Simulation summary

| formula | symmetry | case | theory | dNN(B), bulk, q = 0 [Å] | Löwdin partial charge of B in the bulk for the 0 charge state [e] | relaxation volume in the bulk, charge state 0 [Å³] |
|---|---|---|---|---|---|---|
| cubic GaSb | F-43m, No. 216 | substitutional B on the Ga site at the Ga-core 90° Shockley partial, Burgers vector 1/6⟨112⟩, line along ⟨110⟩, glide plane (111), core structure: glide set, with the double-period reconstruction, one defect per 17.3 Å of line | r2SCAN | 2.37 | -0.61 | -25.3 |